Sr3TiIrO7 (space group I4mm) was studied in DFT-r2SCAN, where its Curie temperature equals 126 K.

Ag3Br2F6Pb (space group C2/m) was studied in DFT-r2SCAN, where its Curie temperature equals 29 K, its MFA critical temperature T_c equals 36 K, its Curie–Weiss θ equals 36 K, its magnon band width equals 34 meV, its spin-wave stiffness coefficient equals 210 meV Å² and its exchange stiffness constant equals 0.30 pJ/m.

Br5Cs2V (space group I4mm) was studied in r²SCAN+U+rVV10, where its Curie temperature equals 1.8 K, its MFA critical temperature T_c equals 2.8 K, its Curie–Weiss θ equals 2.8 K and its magnon band width equals 2.0 meV.

Within DFT-r2SCAN, Cl12Rb4RhTe (space group P4/mmm) is found to have a Curie temperature of 24 K, a spin-wave stiffness coefficient of 152 meV Å² and an exchange stiffness constant of 0.10 pJ/m.

Within DFT-r2SCAN, Co2Ni3Ti4 (space group C2/m) is found to have a Curie temperature of 241 K, a MFA critical temperature T_c of 291 K, a Curie–Weiss θ of 291 K and a magnon band width of 207 meV.

Within DFT-r2SCAN, FeIn2Sc6 (space group P-62m) is found to have a Curie temperature of 448 K.

KO5S2Ti2Y2 (space group P4/mmm) was studied in DFT-r2SCAN, where its Curie temperature equals 217 K.

Fe4MgNiO8 (space group R3m) was studied in DFT-r2SCAN, where its Curie temperature equals 413 K, its spin-wave stiffness coefficient equals 163 meV Å² and its exchange stiffness constant equals 5.3 pJ/m.

Within r²SCAN+U, EuInPt4 (space group F-43m) is found to have a Curie temperature of 39 K, a MFA critical temperature T_c of 42 K, a Curie–Weiss θ of 42 K and a magnon band width of 3.9 meV.

Within DFT-r2SCAN, Co2RhIrSe8 (space group P2/m) is found to have a Curie temperature of 131 K, a MFA critical temperature T_c of 183 K and a Curie–Weiss θ of 183 K.

Within DFT-r2SCAN, Cu4IrNi4 (space group I4/mmm) is found to have a Curie temperature of 171 K, a spin-wave stiffness coefficient of 266 meV Å² and an exchange stiffness constant of 2.8 pJ/m.

CuMnSi2Y (space group I-4m2) was studied in DFT-r2SCAN, where its Curie temperature equals 475 K, its MFA critical temperature T_c equals 634 K and its Curie–Weiss θ equals 634 K.

Within DFT-r2SCAN, Bi2RhSc6 (space group P-62m) is found to have a Curie temperature of 184 K.

Within DFT-r2SCAN, Mo2NiPd6 (space group Fmmm) is found to have a Curie temperature of 50 K, a MFA critical temperature T_c of 58 K, a Curie–Weiss θ of 58 K and a magnon band width of 42 meV.

Within DFT-r2SCAN, Ca2FeO6Zn (space group R-3) is found to have a Curie temperature of 27 K, a MFA critical temperature T_c of 28 K, a Curie–Weiss θ of 28 K and a magnon band width of 5.3 meV.

Within DFT-r2SCAN, CaY3Fe (space group Pm-3m) is found to have a Curie temperature of 244 K, a MFA critical temperature T_c of 313 K, a Curie–Weiss θ of 313 K and a magnon band width of 171 meV.